r²SCAN predicts that an O vacancy occupied by a single H atom in amorphous In-Hf-Zn-O (In:Hf:Zn = 3:1:2) (charge 0, with H bonded to Zn at 1.65 Å, Hf at 2.18 Å, Hf at 2.18 Å, and 2.34 Å from the nearest O) (remark: a learned potential made the glass) has a H Bader charge of -0.54 e.
r²SCAN predicts that interstitial hydrogen (H_i) diffusion in hexagonal N6 Ta5 in P63/mcm (at the highest saddle for diffusion in three dimensions, H next to 1 N) (remark: the real crystal is probably full of vacancies, unlike this ideal one) has a H Bader charge of 0.22 e and a V_Bader(H) of 1.7 Å³.